First-principles data

1. Mg₄HfSiO₈ (C2/m, monoclinic): HSE06@PBE theoretical minimum vertical band gap 5.118 eV
2. thortveitite-type In2Ge2O7 (C2/m), +1.6% uniaxial strain along [100]: DFT-PBE electron effective mass m* 0.23 m₀